Computed values

Task: estimate the LAK on r2SCAN geometries result for an O atom (bonded to 1 In, 1 Ga and 2 Zn at 1.87 to 2.24 Å) in reduced-density amorphous InGaZnO4 (ρ = 5.24 g cm⁻³) (undefected host, quenched structure no. 8) (remark: such values missed their lab check; a learned potential made the glass).
Answer: electric quadrupole coupling constant C_Q of the O-17 nucleus -2.47 MHz

Task: estimate the LAK on r2SCAN geometries result for an O atom (bonded to 3 In and 1 Zn; 3.27 Å from the defect) at an O vacancy (charge 0; the missing O was bonded to 2 In and 1 Zn; nearest metals In at 1.7 Å, In at 1.9 Å, Zn at 2.1 Å, In at 3.4 Å and In at 3.5 Å) in a-In–Ga–Zn–O with cation ratio In:Ga:Zn = 10:1:1 (remark: such values missed their lab check; a learned potential made the glass; it may ionize in a larger cell).
Answer: electric quadrupole coupling constant C_Q of the O-17 nucleus 1.83 MHz

Q: What does LAK on r2SCAN geometries give for an O atom (bonded to 3 In; 2.80 Å from the defect) at an O vacancy (charge 0; the missing O was bonded to 1 In, 1 Ga and 2 Zn; nearest metals Ga at 1.8 Å, Zn at 1.9 Å, Zn at 2.4 Å, In at 2.5 Å and In at 3.4 Å) in amorphous In-Ga-Zn oxide (In:Ga:Zn = 3:1:2) (remark: such values missed their lab check; a learned potential made the glass)?
A: The electric quadrupole coupling constant C_Q of the O-17 nucleus is -4.63 MHz.